Computed values

(001) TlCuAl2Te4 surface in I-4m2
functional: HSE06, with the vacuum from r2SCAN+rVV10
HSE06 ionization potential: 3.85 eV
E_vac − E_CBM (HSE06, most stable face): 2.59 eV

(100) TlSbO2 surface in P21/m
functional: HSE06, with the vacuum from r2SCAN+rVV10
HSE06 ionization potential: 5.38 eV
HSE06 electron affinity: 2.49 eV